DFT results

gaseous SnCl2(PMe3) by PBE0-D3(BJ) → dipole moment 6.73 D, energy of the highest occupied molecular orbital -6.63 eV, computed HOMO-LUMO energy gap 5.47 eV, E_ZPE 305.5 kJ mol⁻¹, S°_298 467 J/(mol K), strongest infrared absorption peak, harmonic wavenumber 976 cm^-1